| Crystal | Space group | System | Theory | Remark | Result |
|---|---|---|---|---|---|
| gas-phase reaction CoCp(CO) + Si(OH)(NH2)3 → CoH(OSi(NH2)3)Cp(CO) | - | second reactant: a molecular model of a silanol on nitride; surface modeled: silicon nitride | PW6B95-D3(BJ)//ωB97X-D3(BJ) | not checked against measurements | activation enthalpy ΔH‡ at 298 K for the triplet pathway from isolated reactants 117.7 kJ mol⁻¹ |
| C at the coincidence interface of Ir(111) with N-terminated wurtzite AlN(000-1) | - | one solute atom per 0.77 nm², matched at 4:3 surface cells, rotated by 30°, AlN strained by 1% and 1% | RPBE | the same calculation in r2SCAN missed its lab check; an idealized interface, with no sites tried inside the AlN; includes a transfer of charge that parted faces wouldn't have | Rice-Wang change in work of separation per solute atom, solute on the AlN fracture surface (negative if embrittling) -2.22 eV |
| InAl7N8 | Cm | interstitial W, an ordered alloy | DD-RSH-CAM | a lower state may be missing; spin-orbit coupling matters here, and is left out; less sure for a partly filled d or f shell; this method missed its lab check | E(0/1+) - E_VBM 4.75 eV; E_CBM - E(0/1+) 0.47 eV |
| complex of hydrogen with silicon-site carbon close to where SiO2 meets (001)-oriented Si | - | distance from interface 1 into the Si: 3.8 Å | hybrid DFT (HSE06) | one site in one model; not checked against measurements | binding energy ΔE_b at E_F − E_V(Si) = 0 (reference: H interstitial 7.1 Å into the Si, positive for a bound state) 0.52 eV; energy gained on trapping H from an interstitial site 7.1 Å deep in the Si with E_F at Si midgap 1.08 eV; E_bind w.r.t. interstitial H lying 7.1 Å into the Si (ε_F = E_CBM of Si, positive if exothermic) 1.09 eV |
| amorphous Ga-Zn oxide (Ga:Zn = 1:2) | - | O atom (bonded to 1 Ga and 2 Zn; 2.84 Å from the defect) at interstitial H (charge -1; as H on metal; nearest metals Zn at 1.6 Å, Zn at 1.7 Å, Zn at 2.9 Å, Ga at 3.0 Å and Zn at 3.2 Å) | HSE06 on r²SCAN geometries | such values missed their lab check; a learned potential made the glass; usually not the lowest form at this charge | ¹⁷O quadrupole coupling C_Q (eQV_zz/h) 4.64 MHz |
| *SiHI3 → *SiI3 + *H on t-WSi2(112) (tetragonal phase, Si-terminated) | - | - | harmonic transition-state theory on RPBE//rev-vdW-DF2 | a pose with a barely broken bond is lower; further bonds break past the saddle; the reactant is unbound in this method, so this means little | log10 of the forward rate coefficient in s⁻¹ at 200 °C 11.1; log10 of the forward rate coefficient in s⁻¹ at 300 °C 11.5; log10 of the forward rate coefficient in s⁻¹ at 400 °C 11.8 |
| MoN on Mo(110) | - | - | RPBE//rev-vdW-DF2 | the same calculation in rev-vdW-DF2 missed its lab check | formation energy E_f with respect to solid molybdenum and gaseous NH3 and H2 0.43 eV |
| clean W(110) | - | reaction BH3 → BH2* + H* (dissociative adsorption), surface supercell of 1.13 nm² | r²SCAN+rVV10 | - | q_Bader of the reacting B atom at the TS 0.60 e; q_Bader of the reacting H atom at the TS -0.40 e |
| the gas-phase dissociation MoO2Cl(OEt) → MoO2(OEt) + Cl | - | - | B2GP-PLYP-D3(BJ)//ωB97X-D3(BJ) | not checked against measurements | energy required to break the bond at T = 0 K 4.44 eV |
| gaseous Ir(PF3)3 | - | name: tris(trifluorophosphine)iridium | ωB97X-D3(BJ) | - | shortest Ir–P bond length (central atom to ligand) 2.149 Å; longest center-to-ligand Ir–P distance 2.205 Å; smallest angle between two Ir–P bonds at the same Ir atom 97 °; maximum P-Ir-P angle 147 ° |
| beta-silicon nitride | #176 | O_N–C_Si complex, charge 0, spin 1/2, on the N site with 3 Si at a mean 1.73 Å, about Cs symmetry, nucleus: Si with 4 N at 1.72 to 1.76 Å, 2.72 Å from the atom with the most spin, mean of 2 alike | hybrid DFT (HSE06) | the isotropic part lacks core polarization | ²⁹Si a_iso -33.5 MHz; anisotropic HF interaction constant b for ²⁹Si (defined by A∥ = a + 2b) -1.96 MHz |
| amorphous multicomponent oxide with In, Ga and Zn cations in a mole ratio of 3:1:2 | - | O atom (bonded to 1 In and 2 Ga at 1.82 to 2.20 Å), non-defective cell, melt-quench realization 7 | r²SCAN with semicore states | such values missed their lab check; a learned potential made the glass | ¹⁷O quadrupole coupling C_Q (eQV_zz/h) 4.97 MHz |
| cobalt monosilicide (CoSi) | #198 | freestanding (100) thin film (t = 0.66 nm), ordered adsorption of 5.2 H atoms per nm² on the upper surface of a film 12 atomic layers thick, both surfaces ending in Co/Si and cut 0.87 Å above the next Co/Si layer, current flow at 300 K along the in-plane <100> direction that conducts less | PBEsol on rescaled r²SCAN geometries | not checked against measurements | Sharvin conductance per unit width with E_F shifted by -0.2 eV 1.87 G₀/nm; Sharvin conductance per unit width with E_F shifted by -0.1 eV 2.97 G₀/nm; Sharvin conductance per unit width with E_F shifted by +0.1 eV 3.27 G₀/nm; Sharvin conductance per unit width with E_F shifted by +0.2 eV 2.09 G₀/nm |
| the reaction Al(acac)(CH3)* → Al(acac)* + CH3* on Al/Ir-terminated IrAl(110) | - | acac: acetylacetonate | harmonic transition-state theory on RPBE//rev-vdW-DF2 | - | log10 of the forward rate coefficient in s⁻¹ at 200 °C 13.0; log10 of the forward rate coefficient in s⁻¹ at 300 °C 13.1; log10 of the forward rate coefficient in s⁻¹ at 400 °C 13.1; log10 of the reverse rate constant in s⁻¹ at 300 °C, per site at unit coverages 3.7 |
| wurtzite CaO | - | under stress-free conditions | DFT-LDA | not checked against measurements; the wurtzite cell's phonons weren't tested | energy relative to the rock-salt phase 222.0 meV per formula unit |
| wurtzite Al0.67Sc0.33N with titanium substituted on 18.8% of cation sites and a compensating cation-vacancy concentration of 6.25% of cation sites | - | zero stress, one Al20Sc16Ti9N48 special quasirandom structure (SQS) | r²SCAN+rVV10 | - | CN_eff(N) 3.9; mean N bond length 1.989 Å |
| bond-breaking step that turns adsorbed SiClI2 into adsorbed SiI2 plus chlorine adatom on Ni/Si-terminated NiSi(111) | - | - | RPBE//rev-vdW-DF2 | - | transition-state energy relative to the adsorbed reactant 0.21 eV |
| amorphous gallium zinc oxide with an atomic Ga:Zn ratio of 1:5 | - | O atom (neighbours Ga at 1.88 Å (which has 3 O), Zn at 2.03 Å (4 O), Zn at 2.04 Å (4 O), Zn at 2.10 Å (4 O); 3.47 Å from the defect) at an O vacancy holding one H (charge 0; as H on metal; the missing O was bonded to 1 Ga and 3 Zn; nearest metals Ga at 1.7 Å, Zn at 2.0 Å, Zn at 2.0 Å, Zn at 2.2 Å and Zn at 3.1 Å) | DFT (r2SCAN) | a learned potential made the glass; this form is never the stable one in HSE06 | s-like net spin within the atom's PAW radius 0.005 electrons; spin-up minus spin-down p occupancy of the atom's PAW sphere 0.057 electrons |
| bilayer of WSSe (S-W-Se from the bottom) on MoSSe (S-Mo-Se from the bottom) in AbA BaB stacking | - | site order bottom to top, uppercase = anion, coherently strained layers | DFT-LDA | not checked against measurements | interlayer gap Δz between the interfacial atomic planes 3.002 Å; electrostatic potential offset between vacuum plateaus (top minus bottom) 1355.3 mV; rigid-layer shear mode frequency 20.4 cm⁻¹; layer-breathing phonon frequency with the layers treated as rigid 32.6 cm⁻¹ |
| amorphous In-Ga oxide (In:Ga = 1:5) | - | O atom (bonded to 1 In and 2 Ga at 1.88 to 2.13 Å) (the lower in coupling of 2 such), defect-free, quenched sample 2 | HSE06 on r²SCAN geometries | such values missed their lab check; a learned potential made the glass | ¹⁷O quadrupole coupling C_Q (eQV_zz/h) 5.44 MHz |
| a free-standing (011) film of 8 cation layers cut from monoclinic (P21/c) Hf0.5Zr0.5O2 | - | Hf and Zr in alternate planes, with 2 × (O replaced by 2 F) on each face per 38 Å² cell | r²SCAN+rVV10 | not checked against measurements | average cation Bader charge in cation layer 1 from the surface (averaged over both surfaces) 2.72 e; average cation Bader charge in cation layer 2 from the surface (averaged over both surfaces) 2.68 e; average cation Bader charge in cation layer 3 from the surface (averaged over both surfaces) 2.66 e; average cation Bader charge in cation layer 4 from the surface (averaged over both surfaces) 2.66 e |
| terminal O atom attached to only one Al near the a-Al2O3/monolayer WSe2 heterointerface | - | 1.0 Å deep in a-Al2O3, measured from interface 2 | HSE06+D3(BJ) | one site in one model; one charge is only metastable; a nearby site is lower; a lower state of another sort isn't counted; the defect moves or rebonds away from this site; this method missed its lab check | ε(0/-1) − E_VBM (monolayer WSe2) -0.44 eV; transition level below conduction band of monolayer WSe2 (0/-1) 2.19 eV; ε(0/-1) − E_VBM, a-Al2O3 1.78 eV; CTL (0/-1) depth below the a-Al2O3 CBM 3.66 eV |
| layered hexagonal phase of GaN with a boron cation fraction of 16.7%, constrained to stay flat | - | lattice-matched in plane to wurtzite (0001), biaxially strained by +1%, one SQS supercell (Ga40B8N48) | DFT (PBEsol) | not checked against measurements | ΔE relative to the wurtzite film 388.9 meV per formula unit |
| an adlayer of MoCp on Mo/Si-terminated tetragonal MoSi2(110) | - | 1.25 nm² cell | rev-vdW-DF2 | - | work function for an areal density of 0.8 adsorbates per nm² 4.11 eV; adsorbate Bader charge, averaged over the adlayer, at 0.8 adsorbates/nm² 0.17 e; work function for an areal density of 2.4 adsorbates per nm² 3.71 eV; adsorbate Bader charge, averaged over the adlayer, at 2.4 adsorbates/nm² 0.02 e; work function for an areal density of 4.8 adsorbates per nm² 3.66 eV; adsorbate Bader charge, averaged over the adlayer, at 4.8 adsorbates/nm² 0.00 e |
| Si2N2O | Cmc21 | Fe on Si's site, charge -1, spin 5/2, about C1 symmetry, nucleus: N with 2 Si at 1.67 to 1.68 Å and 1 Fe at 1.91 Å, 1.91 Å from the atom with the most spin | r²SCAN on HSE06 geometries | - | ¹⁴N nuclear quadrupole coupling constant -1.17 MHz; integrated spin magnetization in the atom's Voronoi volume 0.189 electrons |
| H-passivated AlN(0001), except at the reaction site | - | reaction Cl* → Cl(g) (desorption of a radical) at a surface Al atom, three out of four top-layer atoms carry H, as does an Al next to the site, 1.00 nm² simulation cell | RPBE//r²SCAN+rVV10 | not checked against measurements | desorption energy, ΔE_des 4.70 eV |
| adsorbed TiF4 on amorphous SiO2 at an OH coverage of 4.1 groups per nm² | - | molecular adsorption, coverage 0.69 nm⁻² | RPBE-D3//r²SCAN+rVV10 | the same calculation in r2SCAN+rVV10 missed its lab check; one small patch, and a learned potential made the glass; the surface is metastable, as it has a lower form | adsorption energy, negative when adsorption is favourable -0.59 eV |
| bare (001)-oriented monoclinic WO3 surface | - | ordered monolayer of the alcohol C12H26O (R-OH → RO* + H*, R = dodecyl, H* on a surface anion), 1.84 molecules/nm², 1 per cell | r²SCAN+rVV10 on rev-vdW-DF2 geometries | this kind of calculation missed its lab check; such changes were mostly too negative; protons moved, so the layer isn't quite the equation's product | coating-induced work function change Δφ from the vacuum level shift under flat-band conditions -1.10 eV |
| an extra Zn atom in porous organosilicate glass (SiCOH) with two methyl groups to three Si | - | charge 0, mean over cells | DFT (r2SCAN) | not checked against measurements; the glass is a bond-switching model | migration barrier over 10 Å from the lowest-energy site 0.08 eV |
| dissociation step *CF3C(O)CC(O)CF(O)O → *CF3C(O)CCO + *OCFO on the (111) facet of Cu | - | - | optB88-vdW//rev-vdW-DF2 | not checked against measurements | ΔE of reaction with adsorbates at infinite separation -1.33 eV |
| an N dangling bond (backed by three Ga) near the interface of Si3N4 on the polar faces of GaN | - | 0.9 Å into the GaN from interface 2, the N face, (000-1), of GaN against Si3N4, total charge 0, reaction: N• + H2 → N-H + H | LC-ωPBE | one path at one site in one model; the released atom ends up bonded, not free; not checked against measurements | energy of the transition state relative to the final state 1.22 eV |
| otherwise clean (10-10)-oriented GaN surface | - | reaction CH3* + H* → CH2* + H2(g) (elimination from an adsorbed fragment; the group's H leaves with the other site's H) at two bonded surface atoms (Ga-CH3 and N-H), surface supercell of 1.32 nm² | HSE06-D3(BJ)//r²SCAN+rVV10 | not checked against measurements | reaction energy to separated products at the most favorable site found 2.75 eV |